DFT results

Task: estimate the ωB97M-V//ωB97X-D3(BJ) result for dissociative electron capture by gaseous MoClBr$_{4}$ to give MoBr$_{4}$⁻ and atomic chlorine (remark: not checked against measurements).
Answer: thermodynamic energy threshold E$_{thr}$ at 0 K -1.39 eV

Task: estimate the r2SCAN+rVV10 result for the etch step (*Si)SiHF2 + HCl(g) → *SiH + SiHClF2(g) (HCl breaking the last Si-Si back bond) on hydrogen-terminated silicon (111) with one Si-H bond per top-layer atom (lateral cell size: 1.15 nm²) (remark: this method missed its lab check on barriers).
Answer: activation energy E$_{a}$ with respect to the adsorbed reactant state 1.33 eV, E(TS) − E(separated reactants) 1.13 eV and reverse barrier from the adsorbed products 2.17 eV

Q: What does RPBE//rev-vdW-DF2 give for the Langmuir–Hinshelwood step acac(a) + NH$_{3}$(a) → Hacac(a) + NH$_{2}$(a) over Cu(111) (Hacac: acetylacetone (enol), acac: acetylacetonate) (remark: not checked against measurements)?
A: The reaction energy with each species adsorbed separately is 0.28 eV.

Q: What does transition-state theory on r2SCAN+rVV10 give for MoCl5 adsorbed on a full inhibitor layer of pyrrole (bound by pyrrole + OH* → C4H4N* + H2O; 2.7 per nm²) on amorphous Al$_{2}$O$_{3}$ film surface with an areal OH density of 7.2/nm² (1.11 nm² periodic slab model) (remark: not checked against measurements; one patch of a glass that a learned potential made; the slab has a lower form; with estimated vibrations)?
A: The Arrhenius activation energy of molecular desorption at 400 °C is 1.41 eV, the log10 of the pre-exponential factor for molecular desorption in s⁻¹ at 400 °C is 19.4, the log10[k$_{des}$,mol (s⁻¹)] at 250 °C is 5.8, the log10[k$_{des}$,mol (s⁻¹)] at 400 °C is 8.8 and the log10[k$_{des}$,mol (s⁻¹)] at 550 °C is 10.8.

Q: What does optB88-vdW//rev-vdW-DF2 give for cyclo[CH$_{2}$CH$_{2}$CH$_{2}$CH$_{2}$CH$_{2}$]* + * → cyclo[CH$_{2}$CH$_{2}$CH$_{2}$CH$_{2}$CH]* + H* over Mo(110) (remark: the same calculation in rev-vdW-DF2 missed its lab check)?
A: The activation energy from the adsorbed reactant is 0.75 eV and the E$_{a}$,app (from the gas-phase reactant) is 0.12 eV.

Task: estimate the r2SCAN+rVV10 result for the reaction Si-O + HF → Si-F + H-O of one molecule with one Si-O bond in normal-density SiO$_{2}$ continuous random network generated by bond switching (at the TS for cleavage of one typical Si–O bond (length 1.61 Å, Si–O–Si angle 141°, Si center bound to 4 O, departing O to 2 Si)) (remark: the glass is a bond-switching model; the highest of 2 saddles).
Answer: magnitude of the imaginary frequency with all other glass atoms fixed 134 1/cm, distance of the departing oxygen atom from the attacked silicon atom 1.77 Å, separation between the Si under attack and the incoming molecule's F 1.86 Å, distance between the F of the molecule and the transferred H 1.37 Å and distance between the leaving-group oxygen and the transferring hydrogen 1.06 Å

Q: What does r2SCAN+rVV10//rev-vdW-DF2 give for *CH$_{3}$CO + *O → *CH$_{2}$CO + *OH on Ir(111) (remark: not checked against measurements)?
A: The reaction energy with each species adsorbed separately is 0.41 eV.

Q: What does r2SCAN meta-GGA give for an O atom (bonded to 1 In and 2 Ga at 1.86 to 2.10 Å) in a-InGaZnO (In:Ga:Zn = 1:1:2) (melt-quench model no. 6, without defects) (remark: such values missed their lab check; a learned potential made the glass)?
A: The ¹⁷O NMR quadrupolar coupling parameter C_Q is 5.96 MHz and the asymmetry parameter of the nuclear quadrupole interaction is 0.32.